Computed values

r²SCAN predicts that Mn3FeCr8O16 (manganese iron chromium oxide) in Cm has a θCW of -257 K.
r²SCAN gives SrFe2O4 (strontium iron oxide) in P21/m a θCW of -444 K.
r²SCAN predicts that HfCrAs (hafnium chromium arsenide) in P-62m has a θCW of 298 K.
r²SCAN+U gives RbEuBr3 (rubidium europium bromide) in I4/mcm a θCW of -5.2 K.